Calculated properties

Al₃Sc(111)/α-quartz SiO₂(0001) CSL heterointerface (O-terminated SiO₂) with interstitial B, solute at the most stable interstitial site, one per 0.87 nm², 3:4 coincidence cell, 30° rotation, SiO₂ strained by 1.7% and 1.7% / r2SCAN (remark: not checked against measurements; an idealized interface, with no sites tried inside the SiO2; the partner has distorted; depends on the coverage, as the displaced atoms near their own image; may depend strongly on the coverage; a lower structure may exist) / segregation energy relative to an interstitial site in bulk Al₃Sc (negative = favourable): -1.99 eV